Computed values

Formula, Symmetry, Case, Functional, Remark, Result
Y₃Sc₂, -, "film with its surfaces parallel to the (001) planes, approximately 8 Å in thickness, {11-21}-oriented with respect to the parent hexagonal axes", r2SCAN-L, -, "near-Fermi-level density of states (DOS, window half-width ≈ 0.2 eV) 1.944 states/eV per atom"
WAlO₄, C2/m, -, HSE06, -, shortest nearest-neighbor distance 1.886 Å
ordered Mg₀.₄Cd₀.₆S, Imm2, "neutral Cd_Mg, relative to the pure elements, supercell of 30 atoms", r2SCAN, -, defect formation enthalpy ΔHf 1.68 eV
DyCd₂, P6/mmm, -, r2SCAN, -, "near-Fermi-level density of states (DOS, window half-width ≈ 0.2 eV) 2.001 states/eV per atom; average Fermi velocity 1.761 10⁵ m/s; spin polarization ratio near the Fermi energy -73.29 %; maximum site-projected spin moment 4.625 μB"
Mg₃S₂Se (1 0 0), Immm, 9.3 Å thin film, WC, -, CBM depth below vacuum 3.70 eV
chalcopyrite CuInSe₂, -, "Gd_In, on 1 of 8 sublattice sites", r2SCAN, -, substitution energy -2.32 eV
LaIrIn₂ (0 1 0), Cmcm, 5.1 Å thin film, rev-vdW-DF2, doubtful: it includes the strain energy of another functional's geometry, surface energy γ 1.03 J/m2
MgHg₂STeSe, P1, -, r2SCAN, -, G_VRH 14.91 GPa; E_Hill 40.49 GPa; mixing energy relative to MgHg₂STe₂ and MgHg₂SSe₂ in the Cm structure -8.935 meV per atom; Poisson's ratio νH in the Hill approximation 0.357; longitudinal wave velocity of the polycrystalline aggregate 3.262 km s⁻¹; transverse wave speed cT in a polycrystalline solid 1.536 km s⁻¹
HfTaFe₄, P3̄m1, -, PBEsol, doubtful, "near-Fermi-level density of states (DOS, window half-width ≈ 0.4 eV) 1.188 states/eV per atom; spin polarization ratio near the Fermi energy -10.46 %; maximum site-projected spin moment 1.351 μB"
BeCdSSe, P3m1, -, PBEsol, -, bulk elastic modulus 63 GPa
BaLa3, R-3m, -, r2SCAN+SOC, -, "near-Fermi-level density of states (DOS, window half-width ≈ 0.2 eV) 1.597 states/eV per atom; average Fermi velocity 2.575 10⁵ m/s"
Ca2HgI4, R-3m, "neutral Ca vacancy, 28-atom cell", r2SCAN+rVV10, -, average outward breathing displacement of the defect's nearest neighbours -0.080 Å; largest displacement of a host atom 2.229 Å
Ba₂MoO₄ (0 0 1), I4/mmm, 13.5 Å thin film, r2SCAN, -, mean NN distance 2.238 Å; slab thickness between the outermost nuclei 10.95 Å; shortest nearest-neighbor distance 1.994 Å
Y8GeAs3Te4, R-3m, "S substituting for Te (site 1 of 2), 1 in 8", PBEsol, -, substitution energy -0.84 eV
LaCrS₃, Pnma, -, r2SCAN, -, magnetic moment 0.60 μB/atom
Pt4Pd5In4, P-1, "neutral Pt vacancy (site 1 of 2), 26-atom cell, from the pure elements", r2SCAN, -, defect formation enthalpy ΔHf 0.95 eV
WPtCu (1 0 0), P4/nmm, 5.5 Å thin film, HSE06, -, workfunction 4.59 eV
MgCu₂SnTe₄, P4̄2m, "Cd_Cu, Cd doping level: 25%", r2SCAN, -, unit cell dimension a 6.317 Å; unit-cell parameter c 6.328 Å; mean distance between the dopant and its 4 nearest neighbours 2.820 Å; per-atom volume change ΔV/V0 5.323 %
LaCuO₃, R3̄c, -, HSE06, -, "near-Fermi-level density of states (DOS, window half-width ≈ 0.4 eV) 0.195 states/eV per atom"
Rh₃CuZn₂, Cmmm, -, PBEsol, -, minimum optical phonon frequency ω_min at the Γ point (imaginary modes negative) 22.80 cm^-1
B₃PAsSb (0 1 0), Cm, 5.1 Å thin film, r2SCAN, -, mean NN distance 2.001 Å; slab thickness between the outermost nuclei 4.005 Å; shortest nearest-neighbor distance 1.900 Å
SrAg₃Ga (1 0 0), I4mm, 7.0 Å thin film, r2SCAN+SOC, -, surface energy γ 0.81 J/m2
ZrTa2Al4, I4/mmm, "neutral Zr-on-Al antisite, 28-atom cell", LDA, -, "near-Fermi-level density of states (DOS, window half-width ≈ 0.4 eV) 0.538 states/eV per atom"
Nd₂O₂S (112̄0), P3̄m1, 3.9 Å thin film, PBEsol, -, ionization energy 3.33 eV
Pd₅Ni, R32, "Co_Pd (next to 3 Ni and 9 Pd), on 1 of 20 sublattice sites", r2SCAN, -, "near-Fermi-level density of states (DOS, window half-width ≈ 0.4 eV) 1.103 states/eV per atom; spin polarization ratio near the Fermi energy -44.81 %; net spin magnetic moment per cell 12.05 μB; maximum site-projected spin moment 2.361 μB"
ordered InGaS₀.₅Te₂.₅ (0 1 0), Cm, 4.2 Å thin film, r2SCAN, -, ionization energy 5.82 eV
ordered SnS₁.₂Se₀.₈, -, "N_S (site 2 of 3) in a sheet, on 1 of 12 sublattice sites", HSE06, doubtful, ionization energy 6.67 eV
MgBeZn2O4, I-42m, "Al substituting for Mg, 1 in 4", PBEsol, -, 589 nm reflectivity 3.054 %; index of refraction at 589 nm 1.421; 589 nm extinction coefficient 0.040; index of refraction at 193 nm 2.024; 193 nm extinction coefficient 0.483
Cd₇S₃Se₂Te₂, Imm2, -, r2SCAN, -, unit cell dimension a 4.346 Å; b 30.51 Å; unit-cell parameter c 6.105 Å
Ni₃P, -, "film with its surfaces parallel to the (001) planes, ≈10-Å-thick layer", HISS, -, calculated bandgap energy 0.00 eV
MoW3S6, Pm, -, r2SCAN, -, mean bond length at the Mo site for 8-fold coordination 2.585 Å; mean bond length at the W site for 8-fold coordination 2.553 Å
K₂TeI₂Br₂, Fmmm, -, HSE06, -, bulk elastic modulus 9 GPa